Computed values

- amorphous Bi2O3-doped TiO2 (5.3 mol% Bi2O3): r2SCAN (remark: a learned potential made the glass) zero-frequency dielectric constant 30.8
- a-As50Se33Ga17: r2SCAN (remark: a learned potential made the glass) zero-frequency dielectric constant 14.4
- a-Te50As34Se16: r2SCAN (remark: a learned potential made the glass) zero-frequency dielectric constant 21.4
- a-Si0.19B0.28N0.31H0.22 (mass density 2.561 g cm⁻³): r2SCAN (remark: a learned potential made the glass) zero-frequency dielectric constant 11.2